Simulation summary

r2SCAN+rVV10 gives a surface Ru atom (bonded to 9 Ru, and to Ga of the adsorbate; level with the adsorbate-free surface's top heavy atom; one of 3 alike) beside reacted GaCl3 (split into ClGa (on Ru) and 2 × Cl (on Ru)) on bare Ru(0001) (coverage 0.99 per nm²) (remark: other products may be lower) a shortest bond length Ru-Ru of 2.58 Å, a longest bond length Ru-Ru of 2.77 Å and a bond length Ru-Ga (to the adsorbate) of 2.53 Å.